Simulation summary

With r²SCAN+rVV10, we obtain for ordered WSe$_{1.5}$S$_{0.5}$ [Cm, no. 8] (remark: doubtful: it includes the strain energy of another functional's geometry) a WS$_2$–WSe$_2$ mixing energy (R3m endmembers as reference) of 3.124 meV/atom.
Calculations on ordered WSe$_{0.5}$S$_{1.5}$ [Cm, no. 8] with AM05 (remark: doubtful: it includes the strain energy of another functional's geometry) yield a WS$_2$–WSe$_2$ mixing energy (R3m endmembers as reference) of 0.682 meV/atom.